DFT results

intermediate 2 for water attack cleaving the Si–Ge bond of SiH$_2$(GeH$_3$)–GeH$_3$, a cluster model of SiGe, in aqueous solution, 6 further explicit waters, in pure water, associative path; at this point: with the bond broken and a new group on the center; B3LYP-D4/C-PCM; r(Si–Ge_leaving): 4.303 angstrom; d(Si–O) of the new bond: 1.678 angstrom; angle between the newly formed bond and the leaving-group bond: 41 deg
the second transition state in the aqueous oxidation of the Si-Ge bond of Si(OH)2-Ge on an edge of a ten-atom cage cut from silicon and capped with H, as on a (100) face, with Si elsewhere (a cluster model of SiGe) by HO2⁻, 3 further explicit waters, etchant at 1 mol/L, multistep oxidation; at this point: Ge-O forms, Si-Ge breaks, O-O breaks and H transfer; B3LYP-D4/C-PCM; r(Si–Ge_leaving): 2.856 angstrom; absolute value of the imaginary frequency: 312 1/cm
first intermediate in the cleavage of the Si–Ge bond of the SiGe cluster model SiH$_2$(GeH$_3$)-GeH$_3$ by HF in aqueous solution, 4 further explicit waters, etchant at 1 mol/L, associative path; at this point: adduct; B3LYP-D4/C-PCM; r(Si–Ge_leaving): 2.544 angstrom; d(Si–F) of the new bond: 1.853 angstrom; angle between the newly formed bond and the leaving-group bond: 178 deg